DFT results

am-InGaZnO4, O atom (neighbours Ga at 1.92 Å (which has 5 O), Zn at 1.92 Å (3 O), Zn at 1.97 Å (4 O); 3.32 Å from the defect) at an O vacancy (charge 0; the missing O was bonded to 1 In, 1 Ga and 2 Zn; nearest metals Ga at 1.8 Å, In at 2.3 Å, Zn at 2.5 Å, Zn at 2.5 Å and Zn at 3.2 Å), broadened by 1 eV, energy scale aligned to the experimental peak of ZnO by r²SCAN with half a core hole (remark: such values missed their lab check; a learned potential made the glass) => photon energy at which the O K-edge absorption cross section first reaches 0.25 Mb 531.67 eV, O K-edge XAS centroid (528–548 eV) 538.62 eV, 1st peak energy in O K-XANES (of 2 peaks) 534.4 eV, O K-edge XAS peak position (peak 2 of 2) 540.5 eV